First-principles data

CsPbInBr5Cl [P1, no. 1], 1.5 GPa by PBEsol+D3 → theoretical band gap 2.3 eV